r2SCAN+rVV10 predicts that CaMnBr5Cl (#1) has a density of 3.775 g/cm³, a mean distance to the nearest neighbour of 2.446 Å, a lattice constant a of 6.340 Å, a lattice constant b of 6.704 Å, a lattice constant c of 6.763 Å and a mean distance from Cl to its nearest neighbour of 2.293 Å. DFT (PBEsol) predicts that CsKAu2F8 (#44) has a density of 5.554 g/cm³, a mean distance to the nearest neighbour of 2.075 Å, a lattice constant a of 5.443 Å, a lattice constant b of 6.519 Å, a lattice constant c of 12.10 Å and a mean distance from the K site to its 12 nearest neighbours of 3.106 Å. r2SCAN meta-GGA predicts that Cd2HgSSe2 (#1) has a density of 6.114 g/cm³, a mean distance to the nearest neighbour of 2.588 Å, a lattice constant a of 7.424 Å, a lattice constant b of 7.426 Å, a lattice constant c of 7.426 Å and a mean distance from Cd to its 4 nearest neighbours of 2.615 Å. r2SCAN meta-GGA predicts that MgHg2ZnSeTe3 (Cm) has a density of 6.275 g/cm³, a mean distance to the nearest neighbour of 2.651 Å, a lattice constant a of 14.83 Å, a lattice constant b of 4.478 Å, a lattice constant c of 7.706 Å and a β of the conventional cell of 99.91 °. HSE06 hybrid DFT predicts that AlGa3N4 (Amm2) has a density of 5.220 g/cm³, a mean distance to the nearest neighbour of 1.903 Å, a lattice constant a of 3.162 Å, a lattice constant b of 7.717 Å, a lattice constant c of 7.619 Å and a mean distance from Ga to its 4 nearest neighbours of 1.945 Å. HSE06 hybrid DFT gives PbZrO3 (Imma) a density of 8.181 g/cm³, a mean distance to the nearest neighbour of 2.199 Å, a lattice constant a of 5.845 Å, a lattice constant b of 8.181 Å, a lattice constant c of 5.881 Å and a mean distance from the Pb site to its 5 nearest neighbours of 2.611 Å. As measured, PbZrO3 (Pbam) has a density of 8.3 g/cm³. DFT (PBEsol) gives Mg3Lu (Fm-3m) a density of 4.432 g/cm³, a mean distance to the nearest neighbour of 3.113 Å, a lattice constant a of 7.189 Å and a mean distance from the Lu site to its 8 nearest neighbours of 3.113 Å. r2SCAN meta-GGA predicts that Ta2Ge (I4/mmm) has a density of 14.16 g/cm³, a mean distance to the nearest neighbour of 2.813 Å, a lattice constant a of 3.423 Å, a lattice constant c of 8.700 Å and a mean distance from the Ta site to its 10 nearest neighbours of 2.839 Å. r2SCAN meta-GGA gives AgSeO4 (#2) a density of 4.516 g/cm³, a mean distance to the nearest neighbour of 1.732 Å, a lattice constant a of 4.919 Å, a lattice constant b of 4.930 Å, a lattice constant c of 8.250 Å and a mean distance from the Se site to its 4 nearest neighbours of 1.656 Å. HSE06 hybrid DFT gives SrCa2Zr3N6 (C2/m) a density of 5.335 g/cm³, a mean distance to the nearest neighbour of 2.300 Å, a lattice constant a of 5.756 Å, a lattice constant b of 9.970 Å, a lattice constant c of 6.014 Å and a β of the conventional cell of 108.6 °. DFT (PBEsol) gives GdNiAs (#194) a density of 8.960 g/cm³, a mean distance to the nearest neighbour of 2.556 Å, a lattice constant a of 4.029 Å, a lattice constant c of 7.670 Å and a mean distance from the Gd site to its 12 nearest neighbours of 3.015 Å. r2SCAN meta-GGA gives chalcopyrite AuInTe2 a density of 7.056 g/cm³, a mean distance to the nearest neighbour of 2.765 Å, a lattice constant a of 6.440 Å, a lattice constant c of 12.87 Å and a mean distance from the In site to its 4 nearest neighbours of 2.835 Å. r2SCAN meta-GGA predicts that WRuNi2 (#139) has a density of 13.38 g/cm³, a mean distance to the nearest neighbour of 2.573 Å, a lattice constant a of 3.639 Å, a lattice constant c of 7.543 Å and a shortest distance from W to another atom of 2.573 Å. r2SCAN meta-GGA gives WNi2Pd2 (#8) a density of 12.96 g/cm³, a mean distance to the nearest neighbour of 2.567 Å, a lattice constant a of 8.465 Å, a lattice constant b of 3.660 Å, a lattice constant c of 5.941 Å and a β of the conventional cell of 134.3 °. rVV10 gives Na2Ga2STe3 (P3m1) a density of 3.876 g/cm³, a mean distance to the nearest neighbour of 2.709 Å, a lattice constant a of 4.219 Å, a lattice constant c of 16.68 Å and a mean distance from the Na site to its 4 nearest neighbours of 2.901 Å. r2SCAN meta-GGA predicts that WPdSi2 (#123) has a density of 10.29 g/cm³, a mean distance to the nearest neighbour of 2.604 Å, a lattice constant a of 3.089 Å, a lattice constant c of 5.859 Å and a mean distance from the W site to its 8 nearest neighbours of 2.577 Å. r2SCAN meta-GGA predicts that SnPb5S2Te4 (#8) has a density of 7.408 g/cm³, a mean distance to the nearest neighbour of 2.992 Å, a lattice constant a of 19.82 Å, a lattice constant b of 4.467 Å, a lattice constant c of 9.056 Å and a β of the conventional cell of 104.8 °. r2SCAN meta-GGA gives CdHg4SeS2Te2 (#8) a density of 7.227 g/cm³, a mean distance to the nearest neighbour of 2.626 Å, a lattice constant a of 14.65 Å, a lattice constant b of 4.424 Å, a lattice constant c of 10.78 Å and a β of the conventional cell of 120.2 °. r2SCAN meta-GGA predicts that HfTiRu2 (#225) ((001) in-plane biaxial strain of +2.4%) has a density of 10.95 g/cm³, a mean distance to the nearest neighbour of 2.764 Å, a shortest distance from Hf to its first shell of neighbours of 2.764 Å, a longest distance from Hf to its first shell of neighbours of 2.764 Å and a strain normal to the (001) plane of -1.155 %. r2SCAN meta-GGA predicts that LaPtAl4Ge2 (#166) has a density of 5.955 g/cm³, a mean distance to the nearest neighbour of 2.615 Å, a lattice constant a of 4.198 Å, a lattice constant c of 32.18 Å and a mean distance from the Pt site to its 8 nearest neighbours of 2.535 Å. r2SCAN meta-GGA gives RuZn2Ge (#194) a density of 8.237 g/cm³, a mean distance to the nearest neighbour of 2.483 Å, a lattice constant a of 4.097 Å, a lattice constant c of 8.445 Å and a mean distance from the Ru site to its 11 nearest neighbours of 2.676 Å. HSE06 hybrid DFT predicts that Ba2SrIn2AsP3 (Cm) has a density of 4.882 g/cm³, a mean distance to the nearest neighbour of 2.790 Å, a lattice constant a of 16.47 Å, a lattice constant b of 4.267 Å, a lattice constant c of 7.780 Å and a β of the conventional cell of 109.0 °. r2SCAN meta-GGA predicts that vacancy-ordered double perovskite Rb2SnCl6 (uniaxially strained by -2% along [001]) has a density of 3.184 g/cm³, a mean distance to the nearest neighbour of 2.697 Å, a shortest distance from Sn to its first shell of neighbours of 2.440 Å, a longest distance from Sn to its first shell of neighbours of 2.451 Å and a mean transverse strain of 0.691 %. r2SCAN meta-GGA gives Y2AgSn (#38) a density of 6.311 g/cm³, a mean distance to the nearest neighbour of 3.016 Å, a lattice constant a of 4.448 Å, a lattice constant b of 4.224 Å, a lattice constant c of 11.33 Å and a mean distance from the Sn site to its 9 nearest neighbours of 3.121 Å.